With r2SCAN, we obtain for PtSc₂O₅ (C2/c) (spin polarization neglected) an enthalpy of formation of -2.6 eV/atom.